{"formula": "(101) face of alpha-cristobalite SiO2 carrying 4.9 hydroxyls per square nanometre as single silanols", "case": "C atom (in C12H33N4Ti; bonded to 2 H, N and C; C-N 1.46 Å, C-C 1.53 Å; one of 3 alike) of reacted Ti(NEtMe)4 (turned into C12H33N4Ti (with H from the slab, on O)), adsorption density 0.61 nm⁻²", "xc": "r²SCAN+rVV10", "remark": "other products may be lower", "shortest bond length C-H [Å]": 1.09, "longest bond length C-H [Å]": 1.11, "height above the adsorbate-free surface's top heavy atom [Å]": 4.6}
{"formula": "α-Al2O3 (0001) (hydroxylated, bridging OH: 15.3 nm⁻²)", "case": "C atom (in C2H6Al; bonded to 3 H and Al; one of 2 alike) of the adsorbed product of the step O-H* + AlMe3 → O-AlMe2* + CH4, adsorption density 0.73 nm⁻²", "xc": "r²SCAN+rVV10", "remark": "the product may have lower forms", "shortest bond length C-H [Å]": 1.09, "longest bond length C-H [Å]": 1.10, "bond length C-Al [Å]": 1.98, "height above the adsorbate-free surface's top heavy atom [Å]": 2.7}
{"formula": "hydroxylated m-HfO2(-111) with terminal and bridging OH coverages of 2.3 and 2.3 nm⁻²", "case": "C atom (bonded to 3 H and O; one of 4 alike) of intact adsorbed Hf(OMe)4, adsorption density 0.76 nm⁻²", "xc": "r²SCAN+rVV10", "remark": "a bond of the surface opens", "shortest bond length C-H [Å]": 1.09, "longest bond length C-H [Å]": 1.10, "bond length C-O [Å]": 1.42, "height above the adsorbate-free surface's top heavy atom [Å]": 1.5}
{"formula": "monoclinic ZrO2(-111) hydroxylated to 4.5 bridged OH groups/nm²", "case": "C atom (in C6H18N3O3Zr; bonded to 3 H and N; one of 5 alike) of the adsorbed product of the step O-Zr(NMe2)3* + O3 → O-Zr(NMe2)2(NMeCH2-OOOH)* (earlier: Zr(NMe2)4 binds at O-H and loses NMe2 as HNMe2), adsorption density 0.75 nm⁻²", "xc": "r²SCAN+rVV10", "remark": "the product may have lower forms", "shortest bond length C-H [Å]": 1.09, "longest bond length C-H [Å]": 1.10, "bond length C-N [Å]": 1.45, "height above the adsorbate-free surface's top heavy atom [Å]": 4.4}
{"formula": "gaseous bis(tert-butylimido)bis(dimethylamido)molybdenum (Mo(NtBu)2(NMe2)2)", "case": "C atom (bonded to 3 H and N; one of 4 alike), isolated gas-phase molecule", "xc": "r²SCAN+rVV10", "shortest bond length C-H [Å]": 1.09, "longest bond length C-H [Å]": 1.10, "bond length C-N [Å]": 1.45}
{"formula": "gaseous methoxytrimethylsilane (SiMe3(OMe))", "case": "C atom (bonded to 3 H and O), isolated gas-phase molecule", "xc": "r²SCAN+rVV10", "shortest bond length C-H [Å]": 1.09, "longest bond length C-H [Å]": 1.10, "bond length C-O [Å]": 1.41}
{"formula": "Ru(0001), with a quarter layer of O in hcp hollows (2×2)", "case": "C atom (bonded to 3 H and N; C-N 1.46 Å; one of 4 alike) of intact adsorbed ZrCp(NMe2)3, coverage 0.99 per nm²", "xc": "r²SCAN+rVV10", "shortest bond length C-H [Å]": 1.09, "longest bond length C-H [Å]": 1.10, "height above the adsorbate-free surface's top heavy atom [Å]": 2.6}
{"formula": "bare Mo(110)", "case": "C atom (bonded to 3 H and Si; one of 2 alike) of intact adsorbed SiMe2(NMe2)2, coverage 0.89 per nm²", "xc": "r²SCAN+rVV10", "remark": "at best metastable, as a reacted form is lower", "shortest bond length C-H [Å]": 1.09, "longest bond length C-H [Å]": 1.10, "bond length C-Si [Å]": 1.86, "height above the adsorbate-free surface's top heavy atom [Å]": 3.2}
{"formula": "clean (001) face of TiSi2 in the C54 structure", "case": "C atom (bonded to 2 H and 2 C; one of 2 alike) of intact adsorbed BuSH, adsorption density 0.64 nm⁻²", "xc": "r²SCAN+rVV10", "remark": "the thin slab distorts; the surface is metastable, as it has a lower form", "shortest bond length C-H [Å]": 1.09, "longest bond length C-H [Å]": 1.10, "shortest bond length C-C [Å]": 1.52, "longest bond length C-C [Å]": 1.53, "height above the adsorbate-free surface's top heavy atom [Å]": 3.5}
{"formula": "clean NiAl(110) slab", "case": "C atom (bonded to 2 H, N and C) of intact adsorbed HNEtMe, adsorption density 1.08 nm⁻²", "xc": "r²SCAN+rVV10", "shortest bond length C-H [Å]": 1.09, "longest bond length C-H [Å]": 1.10, "bond length C-N [Å]": 1.48, "bond length C-C [Å]": 1.52, "height above the adsorbate-free surface's top heavy atom [Å]": 3.0}
{"formula": "bare AlN(10-10)", "case": "C atom (bonded to 3 H and Al, and to Al of the surface) of intact adsorbed AlMe2Cl, coverage 1.08 per nm²", "xc": "r²SCAN+rVV10", "remark": "at best metastable, as a reacted form is lower", "shortest bond length C-H [Å]": 1.09, "longest bond length C-H [Å]": 1.11, "bond length C-Al [Å]": 2.27, "bond length C-Al (to the surface) [Å]": 2.09, "height above the adsorbate-free surface's top heavy atom [Å]": 2.1}
{"formula": "gaseous (1,3-cyclohexadiene)(methylcyclopentadienyl)iridium (Ir(MeCp)(chd))", "case": "C atom (bonded to 2 H and 2 C; one of 2 alike), isolated molecule", "xc": "r²SCAN+rVV10", "shortest bond length C-H [Å]": 1.09, "longest bond length C-H [Å]": 1.10, "shortest bond length C-C [Å]": 1.52, "longest bond length C-C [Å]": 1.53}